Simulation summary

crystal & space group & system & functional & remark & result \\
\hline
the gas-phase dissociative electron attachment e⁻ + Ti(OMe)4(OMe2) → Ti(OMe)3(OMe2) + OCH3⁻ & - & - & PBE0-D3(BJ)//ωB97X-D3(BJ) & not checked against measurements & thermochemical threshold energy at 0 K 2.36 eV \\
V_O–N pair near the orthorhombic HfO2(100)/amorphous SiO2 heterointerface & - & 0.7 Å from interface 1, on the orthorhombic HfO2 side & HSE06 hybrid DFT & one site in one model; the defect moves or rebonds away from this site & net spin moment (charge state +3) 0.00 μB; length of the N atom's shortest bond, to O (charge state +3) 1.421 Å; intrinsic atomic orbital (IAO) charge of the N atom (charge state +3) -0.15 e \\
amorphous Ga-Zn oxide (Ga:Zn = 1:1) & - & Zn atom (with a share of the trapped electrons; neighbours O at 1.95, 2.07 and 2.10 Å; nearest metal Ga at 2.43 Å; 1.54 Å from the defect) at an O vacancy (charge 0; the missing O was bonded to 1 Ga and 2 Zn; nearest metals Ga at 1.4 Å, Zn at 1.5 Å, Zn at 1.8 Å, Ga at 3.3 Å and Ga at 3.4 Å) & r2SCAN ΔSCF & not checked against measurements; a learned potential made the glass & core-level Zn 2p binding-energy shift (relative to its element's mean in the defect-free film) 0.48 eV \\
otherwise clean Si(111)-2×2 with adatoms & - & reaction I* + H* → HI(g) (recombinative desorption) at an adatom and the nearest rest atom (Si-I and Ge-H), 1.54 nm² cell & RPBE//r2SCAN+rVV10 & r2SCAN+rVV10 missed its lab check on barriers; no saddle was found & activation barrier 1.76 eV \\
bare β-Ga2O3(010) & - & surface Ga atom (bonded to 3 O, and to Cl of the adsorbate; 0.1 Å below the adsorbate-free surface's top heavy atom; one of 4 alike) beside reacted SiCl4 (split into Cl2Si (on O) and 2 × Cl (on Ga)), coverage 0.73 per nm² & HSE06 ΔSCF on r2SCAN+rVV10 geometries & its lab check passed, but had no case like this; the surface is metastable, as it has a lower form; its calibration, in a metal, may not carry over; other products may be lower & core-level Ga 2p3/2 binding energy (from the vacuum level of the adsorbate-free surface, calibrated to one measured line) 1123.63 eV \\
MeOH adsorbed on hydroxylated monoclinic ZrO2(001), with 7.5 bridging OH per nm² & - & non-dissociative adsorption, θ = 0.93 nm⁻² & r2SCAN+rVV10 & - & shortest bond from adsorbate O to surface Zr 2.40 Å; shortest hydrogen bond (O-H···O, from the adsorbate's H to the acceptor) 1.90 Å; largest change in O-H bond length on adsorption 0.025 Å; largest change in C-O bond length on adsorption 0.016 Å; largest change in C-H bond length on adsorption -0.005 Å \\
a 3-atom Re cluster on Mo(110) & - & lowest form found, unreacted with the surface & r2SCAN+rVV10 & this method missed its lab check & binding energy per atom against isolated adatoms (positive if bound) 0.21 eV; energy to detach one atom as an isolated adatom 0.50 eV; energy per atom relative to the bulk metal 1.25 eV; binding energy per atom against free atoms (positive if bound) 6.71 eV \\
α-cristobalite SiO2(101) with 4.9 single silanols per nm² & - & reaction Y-O-H* + GaMe3 → Y-O-GaMe2* + CH4 (next cycle's ligand exchange; following O-H* + YCp3 → O-Y(C5H5)2* + CpH and then O-Y(C5H5)2* + H2O → O-Y(C5H5)(OH)* + CpH and then O-Y(C5H5)(OH)* + H2O → O-Y(OH)2* + CpH; the grafted Y is bonded to three O and one OH of the surface), 1.63 nm² cell & HSE06-D3(BJ)//r2SCAN+rVV10 & a surface group had already gained or lost an atom, unlike in the equation; the starting fragment isn't quite the equation's & lowest unoccupied level of the slab (after the step, with any gaseous product gone, relative to vacuum) -1.43 eV \\
rhodium silicide (RhSi) & Pnma, No. 62 & iron replacing silicon (FeSi) & PBEsol on r2SCAN geometries & not checked against measurements & solution energy (against bulk Fe and bulk Si) 3.05 eV \\
cubic indium oxide & - & complex of tin replacing indium and zinc replacing indium (SnIn–ZnIn), charge +1, spin 1/2, on the In site with 6 O at a mean 2.19 Å and the In site with 6 O at a mean 2.19 Å, about C1 symmetry, nucleus: In with 6 O at 2.15 to 2.19 Å, 2.17 Å from the atom with the most spin & HSE06 hybrid DFT & a lower, rearranged state exists; the isotropic part lacks core polarization & principal ¹¹⁵In hyperfine value (smallest in size) -114 MHz; principal ¹¹⁵In hyperfine value (middle in size) -117 MHz; principal ¹¹⁵In hyperfine value (largest in size) -125 MHz \\
InGaZnO4 in the amorphous state & - & Zn atom (bonded to 3 O; 3.16 Å from the defect) at an O vacancy with one H 3.5 Å away (charge -1; as H on metal; the missing O was bonded to 3 In and 1 Zn; the metals nearest to the vacant site are Zn at 1.5 Å, Zn at 1.7 Å, Zn at 1.8 Å, Zn at 2.4 Å and Zn at 3.2 Å) & r2SCAN meta-GGA & such values missed their lab check; a learned potential made the glass; metals trap two of the electrons, and in HSE06 such forms are almost never as stable as charge +1; includes a lasting rearrangement of the glass & quadrupole coupling C_Q of ⁶⁷Zn 50.6 MHz; field-gradient asymmetry η 0.10 \\
copper dialuminide (CuAl2) & I4/mcm, No. 140 & vanadium impurity atoms dissolved, rich limits from the elemental reference phases or the onset of spontaneous vacancy formation, neglecting secondary compound phases & PBEsol on r2SCAN geometries & the same calculation in r2SCAN missed its lab check; this route is in doubt & equilibrium activation energy of diffusion by Al vacancies, from its most stable site (Cu-rich) 1.93 eV; equilibrium activation energy of diffusion by Al vacancies, from its most stable site (Al-rich) 2.27 eV \\
α-Al2O3 & R-3c & Y on Al's site next to a vacancy of O, charge -1, spin 1/2, about C1 symmetry, nucleus: O with 3 Al at 1.80 to 1.92 Å and 1 Y at 2.27 Å, 2.27 Å from the atom with the most spin & HSE06 hybrid DFT & - & principal ¹⁷O hyperfine value (smallest in size) -16.5 MHz; principal ¹⁷O hyperfine value (middle in size) -17.0 MHz; principal ¹⁷O hyperfine value (largest in size) -31.2 MHz; core-polarization part of the isotropic ¹⁷O hyperfine coupling 2.65 MHz \\
copper (Cu) & Fm-3m, No. 225 & ordered alloy with P substituting for 1 of 16 Cu atoms, Cu15P (neutral, Im-3m), loaded in tension along [110] with the transverse and shear stresses relaxed & r2SCAN meta-GGA & not checked against measurements; earlier instabilities weren't tested & ideal tensile strength (first peak of the true stress) 4.56 GPa; engineering tensile strain at the peak stress 7.5 %; change in the ideal tensile strength from the pure host's -16.1 % \\
reconstructed adsorbate-free β-Si3N4(0001) & - & one impact of a neutral 25 eV H atom, perpendicular impact, aimed 1.78 Å laterally from a N atom 0.8 Å beneath the top and 0.46 Å from a Si atom 1.9 Å beneath the top, 0 K slab, at the instant of greatest force on the projectile & PBEsol on r2SCAN geometries & not checked against measurements; one trajectory, not a mean & potential energy (relative to the slab at rest and the projectile far away) 16.39 eV \\
zinc-blende InP & F-43m & Be on In's site next to a vacancy of P, charge 0, Cs symmetry, local vibrational mode: the highest of 9 & r2SCAN meta-GGA & - & share of the mode's kinetic energy (on the defect's Be) 0.83; share of the mode's kinetic energy (on a P 2.17 Å from the defect's Be, the higher in share of 2 such) 0.09; share of the mode's kinetic energy (on a P 2.17 Å from the defect's Be, the lower in share of 2 such) 0.08; angle of the motion from a ⟨110⟩ direction (for the defect's Be) 2 degrees \\
Ga and Gd co-doped wurtzite AlN (4.17% and 4.17% of cation sites, respectively) & - & zero pressure, single Al44Ga2Gd2N48 SQS realization, uniform (no nucleation or domain walls) switching through the layered hexagonal structure & DFT-LDA & not checked against measurements & switching barrier 209.8 meV per formula unit; energy of the reversed state relative to the start, with the dopants left in place 0.9 meV per formula unit \\
platinum (Pt) & Fm-3m, No. 225 & Fe impurity on the (111) surface, substitutional Fe in the topmost Pt layer midway between close-packed steps (type B, triangular microfacet), Fe–Fe spacing 8.3 Å in the step direction, unreconstructed vicinal (332) with 12.8 Å terraces & DFT (PBEsol) & converged only to about 0.04 eV & change in the work function from the clean surface's -0.04 eV \\
HCl-modified monoclinic HfO2(-111) (0.8 HCl/nm², starting from the bare surface) & - & recoil ejection of Cl from the surface, Cl recoil perpendicular to and away from the surface, outermost site, 3 Cl–Hf surface bonds, cell area 1.31 nm², 0 K & r2SCAN+rVV10 on r2SCAN geometries & not checked against measurements & frozen-atom removal energy (to take neutral Cl far away with every atom frozen) 5.63 eV \\
ferroelectric o-phase (Pca21) Hf0.5Zr0.5O2 (001) layer between two grounded N-terminated VN (111) contacts & - & abrupt monodomain MFM stack, ordered alloy of 8 cation layers, rs-VN strained to the ferroelectric's lattice, P with respect to cubic fluorite & LDA on r2SCAN+rVV10 geometries & not checked against measurements; an electrode reconstructed; sensitive to spin & out-of-plane electric field in the film (negative if it opposes the polarization) 8.1 MV/cm \\
gaseous Zr(OEt)2 & - & name: diethoxozirconium & CCSD(T)//ωB97X-D3(BJ) & not checked against measurements & anion vertical detachment energy 0.84 eV \\
ordered Ga0.875Al0.125As & F-43m, No. 216 & molybdenum at an interstitial site (Mo_i), alloy with an ordered atomic arrangement & r2SCAN with HSE06 band edges & a lower state may be missing; spin-orbit coupling matters here, and is left out; less sure for a partly filled d or f shell & transition level above valence band (+2/+1) 0.33 eV; transition level below conduction band (+2/+1) 1.15 eV; transition level above valence band (+1/0) 0.78 eV; transition level below conduction band (+1/0) 0.71 eV \\
Ge–H bond-breaking reaction of Ge(GeH3)(SiH3)2–H, a cluster model for SiGe, with OH⁻(aq) & - & 3 additional explicit water molecules, 1 M etchant, direct pathway without adduct formation & ωB97M-V/C-PCM//B3LYP-D4 & this method missed its lab check; the change with temperature is unreliable; ωB97M-V's barriers for Ge and SiGe are far above those from measured etch rates & log10 of the Eyring rate per bond in s⁻¹ (80 °C, 1 mol/L of etchant) -9.6 \\
bare rutile SnO2(110) & - & ordered monolayer of the amine C12H27N (R-NH2 → RNH2*, R = dodecyl), 3.11 molecules per nm², 2 per cell & r2SCAN+rVV10 on rev-vdW-DF2 geometries & not checked against measurements; sensitive to the slab's thickness & reaction energy per molecule (from the uncoated surface and the gas, negative if favourable) -2.89 eV \\